GeSe$_2$ in the amorphous state, one HCl molecule, diffusion bottleneck in a single cell, its center 2.49 Å from the closest atom of the guest-free glass, closest contact d(H–Se) = 2.13 Å by r2SCAN on r2SCAN+rVV10 geometries (remark: not checked against measurements; a learned potential made the glass; one of the path's saddles is unconfirmed, so the barrier may be too low) -> percolation barrier for permeation through the glass, measured from the free gas 0.76 eV, diffusion barrier (highest point on the lowest-barrier path through the glass, relative to the lowest-energy site) 0.99 eV
a Si dangling bond (backed by two Si and one O) with added Br near the interface of HfO2 on Si(001), 0.5 Å into the Si from interface 1, the upper (001) face of Si against HfO2 by HISS (remark: one site in one model; the site was built around H, so may be tight; a lower structure may be missing; the passivant also bonds to other atoms; not checked against measurements) -> Br binding energy at fixed charge state q = 0 (free-atom reference, positive = bound) 2.99 eV, BE relative to gas-phase atomic Br (E$_F$ − E$_V$ = 0 in Si, positive = favorable binding) 2.57 eV, E$_{bind}$ (isolated Br atom reference, E$_F$ = E$_V$ + E$_g$/2 of Si, > 0 if bound) 2.99 eV, binding energy E$_b$ with respect to a free Br atom (E$_F$ at the Si CBM, E$_b$ > 0 if bound) 2.94 eV
ZnSe (space group F-43m) doped with Al to 1.4×10²¹ cm⁻³ (6.25% substitution of Zn), periodically repeated neutral dopants, lattice constants fixed at the undoped r2SCAN values, no SOC by LAK on r2SCAN geometries (remark: the same calculation in HSE06 missed its lab check; the sampled k-points may miss some valleys) -> Fermi level relative to the valence band maximum 3.547 eV, doping-induced increase in optical bandgap 1.371 eV, electron effective mass from the plasma frequency 0.417 m_0, Drude plasma frequency 2.13 eV
interstitial H near the interface of SiO$_2$ on the polar faces of Al$_{0.25}$Ga$_{0.75}$N, depth 3.6 Å in amorphous SiO$_2$ from interface 2 (N-polar (000$\bar{1}$) Al$_{0.25}$Ga$_{0.75}$N/a-SiO$_2$), q = +1: bonded to 1 O, q = -1: bonded to 1 Ga by HSE06 (remark: one site in one model; shallow levels aren't counted; includes a wider rearrangement of the stack) -> stable defect charge at E$_F$ − E$_V$ = 0, with E$_V$ that of Al$_{0.25}$Ga$_{0.75}$N 1 e, equilibrium charge state with E$_F$ at the conduction band edge of Al$_{0.25}$Ga$_{0.75}$N -1 e
hexagonal La$_2$O$_3$ (space group #164), vacancy–Ge complex (VLa–GeLa), charge -1, spin 1/2, about C1 symmetry, nucleus: Ge with 4 O at 1.76 to 1.79 Å, part of the defect, 3.37 Å from the atom with the most spin by PBEsol on HSE06 geometries (remark: this charge is never the stable one) -> ⁷³Ge quadrupolar coupling constant -17.8 MHz, spin density integrated over the atom's Voronoi cell -0.001 electrons
β-Si$_3$N$_4$, C–C complex (CSi–CSi), most favourable atomic arrangement for each defect charge by r2SCAN (remark: not checked against measurements) -> lowest principal value of the force dipole tensor at defect charge q = -2, Fermi level at the top of the valence band (positive when it dilates the crystal) -25.7 eV, elastic dipole P$_{mid}$ (intermediate eigenvalue, positive for outward expansion of the crystal), charge -2, E$_F$ = VBM -8.7 eV, maximum eigenvalue of the elastic dipole tensor P$_{ij}$ for q = -2 and E$_F$ = E$_{VBM}$ (positive = expansive) 0.8 eV
Si(111), with one CH3 on each top Si atom, C atom (in C2H4; bonded to 2 H and C, and to C of the surface) of reacted C2H4 (turned into C3H7 (with CH3 from the slab, on Si)), coverage 0.87 per nm² by r2SCAN ΔSCF on r2SCAN+rVV10 geometries (remark: not checked against measurements; other products may be lower) -> C 1s binding energy shift relative to C bonded to 2 H and C in gas-phase C$_2$H$_4$ -1.90 eV, initial-state contribution to the C 1s core-level shift relative to C bonded to 2 H and C in gas-phase C$_2$H$_4$ -0.04 eV, final-state contribution to the C 1s core-level shift relative to C bonded to 2 H and C in gas-phase C$_2$H$_4$ -1.86 eV
HCl/Cu$_2$O(111) (0.8 molecules nm⁻² adsorbed on the clean surface), 1.24 nm² slab cell by r2SCAN+rVV10 (remark: a rebuilt layer, which a real surface needn't reach; its electronic state is in doubt) -> average Bader charge, before surface modification, on surface O atoms that receive 1 added H -1.08 e, final-state mean Bader charge of surface oxygen bonded to 1 added H -1.14 e, starting mean length of the surviving O–Cu back bonds at surface O to which 1 added H will be bonded 1.796 Å, avg. O-Cu back bond length, modified surface, intact bonds, surface O with 1 added H 1.906 Å
c-BN, Zn-for-B substitution, net magnetization 1 μB (q = 0), 0 μB (q = -1) by r2SCAN (remark: such values missed their lab check) -> emission FWHM at 0 K for electron capture in charge state 0 0.47 eV
W_1 on Ag(110) by transition-state theory on PBEsol with r2SCAN+rVV10's prefactor (remark: the same calculation in r2SCAN+rVV10 missed its lab check on barriers; the adatom is metastable, as it's lower once it enters or rearranges the surface; the prefactor is assumed, and may be tenfold off) -> surface exchange rate per path for the adatom at 25 °C 5.8e+10 s⁻¹
gaseous Co(CO)2(NO)(SMe2), name: dicarbonyl(dimethyl sulfide)(nitrosyl)cobalt by B2GP-PLYP-D3(BJ)//ωB97X-D3(BJ) (remark: not checked against measurements; the double hybrid and the other functionals disagree; an electronic state is unsure) -> ionization energy without geometry relaxation 8.17 eV
V_W near the a-Al$_2$O$_3$/1L-WSe$_2$ interface, 3.2 Å into the monolayer WSe2 from interface 2, at a site bonded to 6 Se, Fermi level at the VBM of monolayer WSe2, against bcc W by HISS (remark: one site in one model; includes a wider rearrangement of the stack; the carrier is trapped on other atoms nearby; not converged with the cell's size; a broken-symmetry spin state; a hybrid's energy for a metal is a doubtful reference; not checked against measurements) -> E^f (q = -3) 8.63 eV
aqueous [Hf(C$_6$H$_5$O)(OH)(H$_2$O)$_6$]²⁺ ion, dodecahedral, singlet, ligand bound by 1 phenolic O; ligand, in any protonation state: phenolate by ωB97M-V/SMD//B3LYP-D4 with no outer waters -> WBI(Hf–O), ligand phenolic group 0.76, WBI of the Hf–O(hydroxide) bond 0.84, lowest Wiberg index between hafnium and an aqua ligand 0.30, highest WBI among the Hf–H2O bonds 0.36
MgZnO$_2$ in space group Pmc2₁ with 3.12% Ga substitution on the Mg sublattice, 6.6×10²⁰ cm⁻³, long-range-ordered alloy, regularly spaced neutral dopants, constrained to the pristine r2SCAN cell, no SO coupling by TASK on r2SCAN geometries (remark: not checked against measurements) -> band velocity at the Fermi surface normalized to the undoped band's (corrected for the dopant array's band folding) 0.99, fraction of spectral weight remaining in the unfolded band at the Fermi surface (FS) 92 %, Ga character of the band at the Fermi surface 4.2 %, replaced-atom character of the undoped band at the Fermi surface 0.3 %
reaction Ru(cod)(CO)3* → Ru(cyclo[CCH2CH2CHCHCH2CH2CH])(CO)3* + H* on Ru(0001) precovered with 7.5 NH per nm², 1.59 nm² cell, cod: 1,5-cyclooctadiene by optB88-vdW//rev-vdW-DF2 (remark: the same calculation in rev-vdW-DF2 missed its lab check on clean surfaces' barriers; the layer has a lower arrangement that the search missed; the barrier may be too high, as the path starts above the reactants' lowest state; the saddle has no imaginary mode on a rigid slab) -> E$_{TS}$ relative to the gas-phase reactant -1.81 eV, difference in gas-referenced transition-state energy between the covered and clean surfaces (covered − clean) 1.62 eV
OH-terminated amorphous HfO$_2$ (6.7 OH nm⁻²), F atom (bonded to C, and to Hf of the surface) of intact adsorbed CH3F, 0.84 nm⁻² coverage by HSE06 ΔSCF on r2SCAN+rVV10 geometries (remark: its lab check passed, but had no case like this; one small patch, and a learned potential made the glass) -> BE(F 1s) relative to E$_{vac}$ of the surface prior to adsorption (single-line experimental calibration) 692.25 eV
otherwise clean Si0.25Ge0.75(001)-2×1, band of the Si-H stretch of SiH bonded to two Ge and Si (one mode per cell) at the reacting site before the step Cl* + H* → HCl(g) (at neighbouring atoms of two dimers in one row (Si-Cl and Si-H)), 2.5 nm² cell by rev-vdW-DF2 (remark: not checked against measurements) -> integrated IR absorption intensity per cell, polarised along the surface normal 12 km/mol
carbon-doped InSb (F-43m) with a dopant concentration of 9.0×10²⁰ atoms/cm³ (6.25% of the antimony replaced), r2SCAN+rVV10-optimized lattice of the undoped material, ordered uncharged dopants by r2SCAN (remark: the same calculation in HSE06 missed its lab check) -> SOC correction to m*$_{opt}$ for the undoped host with rigid bands filled to the same hole density 28 %
initially clean Mo(110) surface with Cl at a coverage of 7.2 × 10¹⁴ cm⁻², recoil ejection of MoCl from the surface, whole-group outward normal kick of MoCl (shared ligands counted), surface bonds 10 Mo-Mo + 1 Mo-Cl + 2 Cl-Mo, Mo depth 1.90 Å below the highest atom, 0.84 nm² cell at 0 K by PBEsol on r2SCAN geometries (remark: the same calculation in r2SCAN missed its lab check on differences between elements' cohesive energies) -> neutral MoCl removal energy at frozen geometry 9.85 eV
Ag located at the coincidence interface formed by Ru(0001) and the Al-terminated α-Al$_2$O$_3$(0001) surface, preferred site, area per solute 0.76 nm², surface cell ratio 3:1, relative rotation 30°, residual Al$_2$O$_3$ strain -1.6% / -1.6% by r2SCAN (remark: an idealized interface, with no sites tried inside the Al2O3) -> distance from the Ag solute to the nearest O atom 2.40 Å, distance from the Ag solute to the nearest Al atom 2.51 Å, distance from the Ag solute to the nearest Ru atom 2.68 Å, μ$_{Hirshfeld}$(Ag solute) 0.00 μB, Ag solute Voronoi volume 14.3 Å^3
4H-SiC, N–Ga complex (NC–GaSi), 4H phase, q = 0, Si and C lattice sites with 4 Si–C distances of 1.89–1.90 Å and 4 C–Si distances of 1.88–1.90 Å, respectively by r2SCAN (remark: such values missed their lab check) -> mean initial-state Si 2p binding energy shift of 3 atoms at 2.4 Å from the defect centre, relative to the pristine crystal 0.57 eV, mean initial-state C 1s binding energy shift of 3 atoms at 2.5 Å from the defect centre, relative to the pristine crystal -0.38 eV, mean initial-state C 1s binding energy shift of 2 atoms at 3.2 Å from the defect centre, relative to the pristine crystal 0.14 eV, mean initial-state Si 2p binding energy shift of 2 atoms at 3.2 Å from the defect centre, relative to the pristine crystal -0.16 eV, mean initial-state C 1s binding energy shift of 3 atoms at 3.8 Å from the defect centre, relative to the pristine crystal 0.10 eV, mean initial-state Si 2p binding energy shift of 3 atoms at 3.9 Å from the defect centre, relative to the pristine crystal -0.14 eV
amorphous mixed oxide of indium, gallium and zinc in the atomic proportions 1:2:1, O atom (bonded to 1 In and 2 Ga; 2.91 Å from the defect) at an O vacancy (charge +2; the missing O was bonded to 2 Ga and 2 Zn; nearest metals Ga at 2.1 Å, Zn at 2.2 Å, Zn at 2.5 Å, Ga at 2.6 Å and Ga at 3.4 Å) by r2SCAN (remark: such values missed their lab check; a learned potential made the glass) -> C_Q(¹⁷O) 4.93 MHz, asymmetry parameter of the nuclear quadrupole interaction 0.35
a Ge dangling bond (backed by two O and one Ge) with B in place of the Ge near the interface of GeO2 on Ge(001) (model 2), 1.2 Å into the amorphous GeO2 from interface 1 by r2SCAN (remark: one site in one model; shallow levels aren't counted) -> thermodynamically stable charge state across the entire band gap of Ge 0.00 e
H interstitial near the Al$_2$SiO$_5$/GaN(0001) interface, depth 3.3 Å in amorphous Al$_2$SiO$_5$ from interface 2 (N-polar (000$\bar{1}$) GaN/a-Al$_2$SiO$_5$), q = +1: bonded to 1 O, q = -1: bonded to 2 Al by HSE06 (remark: one site in one model; shallow levels aren't counted; includes a wider rearrangement of the stack) -> stable defect charge at E$_F$ − E$_V$ = 0, with E$_V$ that of GaN 1 e, equilibrium charge state with E$_F$ at the conduction band edge of GaN -1 e